Simulation summary

1. La9Al5S21 in R3: DFT-HSE06 calculated E_gap 3.40 eV
2. gold sesquioxide in Fdd2: DFT-HSE06 calculated E_gap 2.52 eV